DFT results

aqueous [Sn(C2H3O2)(OH)5]²⁻, octahedral, singlet, ligand bound by 1 carboxyl O; ligand, in any protonation state: acetate by ωB97M-V/SMD//B3LYP-D4 with no outer waters => Sn–O(carboxyl) Wiberg bond index 0.34, lowest Sn–hydroxide bond order (Wiberg) 0.51, WBI_max(Sn–OH) 0.55
aqueous [Sn(C2H4NO2)(OH)3(H2O)], distorted octahedral, singlet, ligand bound by 1 amine N and 1 carboxyl O; ligand, in any protonation state: glycinate by ωB97M-V/SMD//B3LYP-D4 with no outer waters => Sn–O(carboxyl) Wiberg bond index 0.41, WBI(Sn–N_amine) 0.39, lowest Sn–hydroxide bond order (Wiberg) 0.60, WBI_max(Sn–OH) 0.63, tin–water Wiberg bond order (WBO) 0.25